First-principles data

compound & symmetry & system & theory & remark & result \\
\hline
Ba2AuO2I & R-3m & (11-20) surface, 6.5 Å film & sX-LDA & doubtful: it includes the strain energy of another functional's geometry & surface formation energy 0.51 J/m2 \\
MnAs2F12 & P-1 & sheet, 2 layers & r²SCAN+rVV10 & - & cleavage energy 0.24 J/m2 \\
Cu$_2$ZnIn$_2$S$_5$ & Cm & - & r²SCAN+D4 & doubtful: it includes the strain energy of another functional's geometry & heat of formation -0.75 eV atom⁻¹ \\
NbMoAs$_2$ & Pc & - & PET-MAD-S 1.6 (machine-learned potential) & - & heat of formation -0.52 eV atom⁻¹ \\
half-Heusler TaCoSn & - & (1 1 0) surface, t$_{film}$ = 4.2 Å & DFT (r2SCAN) & - & surface formation energy 2.17 J/m2 \\
Ta$_2$VSi$_2$ & P4/mbm & (1 0 0) surface, t$_{film}$ = 12.9 Å & WC & - & density of states N(E) averaged over approximately E$_F$ ± 0.2 eV 0.659 states/eV per atom \\
In$_5$N$_2$As$_3$ & Imm2 & - & MS-PBEl & - & density of states N(E) averaged over approximately E$_F$ ± 0.4 eV 0.049 states/eV per atom \\
Ni$_8$Sb & I4/mmm & - & DFT (r2SCAN) & - & heat of formation 0.00 eV atom⁻¹ \\
MnCo2Si & P4/mmm & - & DFT (r2SCAN) & - & unit-cell parameter a 3.900 Å; c 2.880 Å \\
Cs$_2$NiBr$_5$ & I4mm & (1 0 0) surface, t$_{film}$ = 7.5 Å & PBEsol+SOC & - & largest atomic spin magnetic moment 0.643 μB; maximum absolute site-resolved orbital moment m$_{orb}$ 0.018 μB \\
SrPdNiSb2 & P4/nmm & - & PBEsol+DMFT & - & calculated bandgap 0.00 eV \\
AgAuCu4I4Br4 & Imm2 & - & GFN1-xTB (tight binding) & - & mean atomic volume 31.4 Å^3/atom \\